In experiments on Cu3Al (phase not stated), the formation enthalpy is -16.8 kcal/mol (298 K). Calculations on hexagonal Cu₃Al (P6₃/mmc) with MACE-MPA-0 (machine-learned potential) yield an enthalpy of formation of -0.20 eV/atom.